* amorphous phase of In-Ga-Zn-O with 3:1:1 cation stoichiometry, Zn atom (bonded to 4 O; 4.00 Å from the defect) at an O vacancy holding two H (charge +2; as one H on metal and a hydroxyl; the missing O was bonded to 4 In; nearest metals In at 2.1 Å, In at 2.5 Å, In at 2.6 Å, In at 3.1 Å and In at 3.7 Å): r2SCAN (remark: not checked against measurements; a learned potential made the glass; without the cell's charged background, about 0.2 eV higher per unit of positive charge; with the core hole its sign may differ) Zn 1s XPS binding energy shift (initial-state approximation) referenced to the mean of all Zn sites in the defect-free film 0.47 eV, initial-state Zn 1s core-level shift (CLS) from the same atom's binding energy in the pristine structure 0.41 eV
* adsorbate-free Cu(100), C atom (in C5H5Mg; bonded to H, 2 C and Mg; one of 5 alike) of reacted MgCp2 (split into C5H5Mg (on Cu) and C5H5 (on Cu)), surface concentration Γ = 0.99 nm⁻²: r2SCAN ΔSCF on r2SCAN+rVV10 geometries (remark: not checked against measurements; other products may be lower) initial-state part of the C 1s shift (relative to C bonded to H, 2 C and Mg in gaseous MgCp2, after adding the adsorbate-free surface's work function) 0.69 eV
* Al substituting for Ru at the Σ3 (112)[1-10] symmetric tilt grain boundary in CsCl-type RuAl, one antisite atom per 0.87 nm²: PBEsol (remark: not checked against measurements) E_seg,min (from a substitutional site in bulk RuAl, negative if bound) -0.56 eV
* Al (aluminium) in Fm-3m, Ru on one Al site paired with F displaced from the center of a second, vacant Al site, 4.46 Å pair in a 108-site cell, parent sites 4.88 Å apart, 1 host atom common to both first shells, F–Al coordination number 3: RPBE on rescaled r2SCAN geometries (remark: the same calculation in r2SCAN missed its lab check on indium's pairs in Cu and Ag; may include binding to the vacancy beside F; may not be converged with the k-mesh) binding energy (positive for attraction) -0.002 eV
* thermal ALD of NiSi on Ni/Si-terminated NiSi(010) (axes b < a < c) from NiCp(NO), then Si3H8, doses: 10 Pa for 2 s then 100 Pa for 10 s, with 5 s purges: a mean-field microkinetic model on r2SCAN+rVV10//rev-vdW-DF2 (worse than guessing on published processes) (remark: this model missed its lab check; growth from the precursor alone may be false; the model has no sink for the precursor's carbon, so any that stays limits growth; no growth of NiSi, with solid Si3N4 favoured; that may be false, as this functional puts deposition too far uphill) net GPC (Ni, 400 °C) 0.00 atoms/nm², net GPC (Si, 400 °C) 0.0057 atoms/nm²
* Mg-substituted BeO in the zinc blende structure, with a Mg cation site fraction of 25%, unstressed, disorder represented by a single Be36Mg12O48 quasirandom cell: HSE06 on r2SCAN+rVV10 geometries (remark: this method missed its lab check) theoretical energy band gap (counting any defect levels) 7.44 eV
* amorphous oxide of Ga and Zn in the atomic ratio 5:1, Ga atom (neighbours O at 1.88, 1.89, 1.93 and 1.98 Å; H at 1.68 Å; nearest metal Ga at 2.78 Å; 1.68 Å from the defect) at interstitial H (charge -1; as H on metal; nearest metals Ga at 1.7 Å, Ga at 1.8 Å, Ga at 2.8 Å, Ga at 3.0 Å and Ga at 3.6 Å): r2SCAN (remark: such values missed their lab check; a learned potential made the glass; usually not the lowest form at this charge; includes a lasting rearrangement of the glass) NQCC C_Q for Ga-71 23.8 MHz, quadrupolar asymmetry parameter ηQ 0.10
* (Mg, Zr)-codoped w-AlN with Mg on 16.7% and Zr on 16.7% of cation sites, (0001) film, in-plane biaxial strain -3%, a single quasi-random Al32Mg8Zr8N48 configuration, best (lowest) unconstrained path found for reversing P in 48 f.u.: r2SCAN (remark: not checked against measurements) polarization switching barrier 65.2 meV per formula unit